Q: What does ωB97X-D3(BJ) give for gaseous OsO2F⁻ (singlet, anion of: fluorodioxoosmium)?
A: The r(Os-O) (center to ligand) is 1.701 Å, the Os–F separation is 1.944 Å, the angle subtended at Os by F and O is 113 ° and the angle O-Os-O is 134 °.

Q: What does ωB97X-D3(BJ) give for gaseous Os(OH)2 (name: dihydroxoosmium) (remark: a ground state's spin is unsure)?
A: The r(Os-O) (center to ligand) is 1.843 Å and the angle O-Os-O is 165 °.